1. α-cristobalite SiO2(101) with 4.9 single silanols per nm², reaction O-Hf(NEtMe)3* → O-Hf(NEtMe)(NMeCHMe)* + HNEtMe (hydrogen transfer between ligands; following O-H* + Hf(NEtMe)4 → O-Hf(NEtMe)3* + HNEtMe; the grafted Hf is bonded to one O and one OH of the surface), 1.63 nm² cell: ωB97M-V//r2SCAN+rVV10 (remark: not checked against measurements) E_rxn to the isolated products, best site sampled 2.44 eV
2. non-crystalline InGaZnO4 formed by cooling at 270 kelvin per picosecond, In atom (with a share of the trapped electrons; neighbours O at 2.07, 2.30 and 2.56 Å; H at 2.07 Å; nearest metal In at 2.84 Å; 1.93 Å from the defect) at an O vacancy holding one H (charge -1; as H on metal; the missing O was bonded to 2 In and 1 Zn; nearest metals In at 1.9 Å, In at 2.0 Å, In at 2.6 Å, Ga at 3.2 Å and Ga at 3.3 Å): HSE06 ΔSCF on r2SCAN geometries (remark: not checked against measurements; a learned potential made the glass; metals trap two of the electrons, and in HSE06 such forms are almost never as stable as charge +1; includes a lasting rearrangement of the glass; without the cell's charged background, about 0.2 eV higher per unit of positive charge) XPS chemical shift ΔEb of the In 3d level relative to its mean in the defect-free film -0.17 eV
3. amorphous HfO2 with 6.7×10¹⁴ OH/cm², reaction [C4H9O3P]H* + MoO2Cl2 → [C4H9O3P]MoO2Cl* + HCl at a full inhibitor layer of butylphosphonic acid (bound by BuPO3H2 + OH* → PC4H10O3* + H2O; 3.3 per nm²), 1.19 nm² supercell: optB88-vdW//r2SCAN+rVV10 (remark: not checked against measurements; an unconfirmed saddle; one patch of a glass that a learned potential made) saddle-point energy relative to the isolated reactants 0.04 eV, reaction barrier from the adsorbed state 0.82 eV
4. zinc-blende carborundum, platinum at the silicon position, q = +2, without phonon-carrier scattering: r2SCAN + T-matrix and Boltzmann transport (remark: this method missed its lab check on dopants that give free carriers; the defect's scattering is probably a little low; rough, as it's largely extrapolated to long waves) lattice thermal conductivity κL (300 K, 1e21 defects/cm³) 45.0 W/m-K
5. Mo(110) (clean surface), C atom (bonded to 2 H and 2 C, and to Mo of the surface) of intact adsorbed butanal, surface coverage 0.89 nm⁻²: r2SCAN ΔSCF on r2SCAN+rVV10 geometries (remark: its lab check passed, but had no case like this) C 1s binding energy (referenced to the Fermi level, calibrated to one measured line) 285.09 eV
6. the gas-phase dissociative ionization e⁻ + Si(iBu)F2 → SiF2 + iBu⁺ (rearranged) + 2 e⁻: PBE0-D3(BJ)//ωB97X-D3(BJ) (remark: not checked against measurements) thermochemical reaction threshold ΔE(0 K) 8.23 eV
7. isolated Se⁰–Br⁰ atom pair, most stable electronic state found: scalar-relativistic r2SCAN ε_HOMO(R = 2.2 Å) -5.65 eV
8. reaction of adsorbed N,N'-dimethylacetamidinate with adsorbed N2H4 to give adsorbed N,N'-dimethylacetamidine and adsorbed NH2NH on Ru(10-15), HMe-amd: N,N'-dimethylacetamidine, Me-amd: N,N'-dimethylacetamidinate: RPBE//rev-vdW-DF2 activation barrier from reactants adsorbed at infinite separation 1.25 eV
9. tetragonal zirconium(IV) oxide, silicon at the zirconium position: DFT (r2SCAN) (remark: a lower state may be missing) number of singly occupied orbitals in the +4 charge state 0.0
10. clean (010) face of orthorhombic NiSi (Pnma, shortest axis b), Cl atom (bonded to Mo, and to Ni of the surface) of intact adsorbed MoO2Cl2, surface coverage 0.89 nm⁻²: r2SCAN+rVV10 (remark: the thin slab distorts; the surface is metastable, as it has a lower form) chlorine–molybdenum bond length 2.37 Å, Cl–Ni bond length to the surface 2.29 Å, height above the topmost non-hydrogen atom of the adsorbate-free surface 2.6 Å
11. amorphous oxide of Ga and Zn in the atomic ratio 1:2, Zn atom (bonded to 4 O; 3.94 Å from the defect) at interstitial H (charge -1; as a hydroxyl; nearest metals Zn at 2.4 Å, Ga at 2.5 Å, Zn at 2.5 Å, Zn at 2.5 Å and Ga at 3.0 Å): LAK on r2SCAN geometries (remark: such values missed their lab check; a learned potential made the glass; metals trap two of the electrons, and in HSE06 such forms are almost never as stable as charge +1; the sign means little, as η is near 1) ⁶⁷Zn quadrupole coupling constant (C_Q) -25.1 MHz
12. interstitial hydrogen in amorphous indium gallium zinc oxide (In:Ga:Zn = 3:2:1), Δμ = 0 relative to ½H2, EF = CBM, sample 8 with 174 atoms: HISS (remark: a learned potential made the glass; not checked against measurements) defect formation energy at the lowest-energy site, q = +1 -0.61 eV, formation energy at the most stable site in charge state -1 (hydride only at charge -1) -0.01 eV
13. H:Si(001)-2×1, gain peak (mostly the Ge-H stretch of GeH bonded to Ge and two Si) in the infrared difference spectrum (after less before, reacting groups only, field normal to the surface, 20 cm-1 line width) of the step H* + H* → H2(g) (with one atom from each of two neighbouring top atoms that aren't dimerised (GeH-H and GeH-H); each site atom also has an outer H), cell area 2.4 nm²: r2SCAN+rVV10 (remark: not checked against measurements; this method's intensities are noisy on Si and Ge, and weak ones by twofold or more; the product may have lower forms) gain in integrated IR intensity per cell, taken as that of one line of matching height 41 km/mol
14. the gas-phase dissociative ionization e⁻ + BF3(thf) → BF2(thf)⁺ + F + 2 e⁻, thf: tetrahydrofuran: r2SCAN-D4//ωB97X-D3(BJ) (remark: not checked against measurements) thermochemical reaction threshold ΔE(0 K) 11.99 eV
15. polar o-Hf0.75Zr0.25O2 with 6.25% of the cations replaced by Ga and 1.56% of the O sites left vacant as compensation, zero stress, one Hf23Zr7Ga2O63 special quasirandom structure (SQS): DFT (r2SCAN) mean static dielectric constant at fixed strain 23.8, εaa(0) at fixed strain, a being the long axis 19.9, κ along b (static, fixed strain) 24.9, low-frequency dielectric constant along [001], the polar axis, at constant strain 26.5
16. isolated Ru⁰–Bi⁰ atom pair, lowest electronic state found, unrestricted calculation: scalar-relativistic r2SCAN net number of unpaired electrons at 0.4 Å 1, net number of unpaired electrons at 0.45 Å 1, net number of unpaired electrons at 0.5 Å 1, net number of unpaired electrons at 0.6 Å 1, net number of unpaired electrons at 0.7 Å 1, net number of unpaired electrons at 0.8 Å 1
17. wurtzite-structure Al0.67Sc0.33N with 16.7% of its cation sites occupied by Y, (0001) layer biaxially strained by 0%, one Al24Sc16Y8N48 quasirandom cell, no configurational averaging: DFT (PBEsol) (remark: not checked against measurements) static dielectric constant perpendicular to c at fixed strain 11.22, low-frequency dielectric constant for E ∥ c, clamped cell 17.22
18. gas-phase ion-pair formation e⁻ + ZnEt(OEt) → ZnEt⁺ + OEt⁻ + e⁻: ωB97M-V//ωB97X-D3(BJ) (remark: not checked against measurements) thermochemical reaction threshold ΔE(0 K) 9.05 eV
19. amorphous Si3N4 with surface densities of 4.3 NH2 and 4.3 NH per nm², 1-hexene adsorbed, 1.16 nm² supercell: transition-state theory on ωB97M-V//r2SCAN+rVV10 (remark: not checked against measurements; one patch of a glass that a learned potential made; the slab has a lower form) molecular desorption activation energy from the local Arrhenius slope at 250 °C 0.61 eV, log10 of the rate coefficient for molecular desorption in s⁻¹ at 150 °C 9.5, log10 of the rate coefficient for molecular desorption in s⁻¹ at 250 °C 10.9, log10 of the rate coefficient for molecular desorption in s⁻¹ at 350 °C 11.8, log10 of the rate coefficient for molecular desorption in s⁻¹ at 450 °C 12.5
20. a-Al2O3 with OH coverage of 7.2 nm⁻², F atom (bonded to Al of the surface; accepting an H bond from O) of reacted F2 (split into 2 × F (on Al)), surface coverage 0.90 nm⁻²: r2SCAN+rVV10 (remark: one small patch, and a learned potential made the glass; the surface is metastable, as it has a lower form; other products may be lower) F–Al bond length to the surface 1.69 Å, H···acceptor distance of the hydrogen bond accepted from O 1.59 Å, height above the topmost non-hydrogen atom of the adsorbate-free surface 0.0 Å
21. amorphous 1:3:6 indium-gallium-zinc oxide, In atom (with a share of the trapped electrons; neighbours O at 2.09, 2.29, 2.37 and 2.52 Å; nearest metal Zn at 2.97 Å; 1.81 Å from the defect) at an O vacancy (charge 0; the missing O was bonded to 2 In, 1 Ga and 1 Zn; nearest metals Zn at 1.8 Å, In at 1.8 Å, Ga at 2.3 Å, In at 2.6 Å and Zn at 3.3 Å): r2SCAN ΔSCF (remark: not checked against measurements; a learned potential made the glass; it may ionize in a larger cell) XPS chemical shift ΔEb of the In 3d level relative to its mean in the defect-free film -0.73 eV
22. gas-phase reaction IrH(PF3)4 → Ir(PF3)4 + H: ωB97M-V//PBE0-D3(BJ) (remark: not checked against measurements) enthalpy change for the reaction at 298 K 356.1 kJ mol⁻¹
23. unsupported 8-cation-layer Hf0.5Zr0.5O2 (011) slab cleaved from the monoclinic P21/c phase, Hf and Zr ordered in alternating planes, 1 × (O → 2 F) per face per 38 Å² surface cell: r2SCAN+rVV10 (remark: the same calculation in HSE06 missed its lab check; the k-mesh can miss a band edge) ionisation energy from the bulk band edge (face with the higher vacuum level) 8.27 eV, bulk-based ionization potential (IP) of the surface with lower E_vac 8.23 eV
24. CHNH2* → NH2* + CH* on the Mo/N-terminated β-Mo2N(001) surface: r2SCAN+rVV10//rev-vdW-DF2 (remark: not checked against measurements) reaction energy with each species adsorbed separately -1.27 eV